crystal & case & functional & remark & result \\
\hline
reaction Hf(CH3O)(MeCp)2(CH3)(g) + 2 SiH4(g) → HfSi2(s) + cyclo[C(CH2)CHCHCHCH](g) + 7/2 C2H2(g) + CO(g) + 15/2 H2(g) & - & optB88-vdW//rev-vdW-DF2 & this method missed its lab check, putting depositions too far uphill & ΔE_el for the reaction 13.07 eV; reaction Gibbs energy at 200 °C with all gaseous species at partial pressures of 1 bar 5.36 eV; reaction Gibbs energy at 300 °C with all gaseous species at partial pressures of 1 bar 4.01 eV; reaction Gibbs energy at 400 °C with all gaseous species at partial pressures of 1 bar 2.65 eV \\
h-BN-like ZnS with 41.7% Mg substitution on the cation sublattice, layers constrained to be planar & stress-free, one quasi-random Zn28Mg20S48 cell & DFT (r2SCAN) & not checked against measurements & cell length a 4.092 Å; unit-cell edge c 5.589 Å \\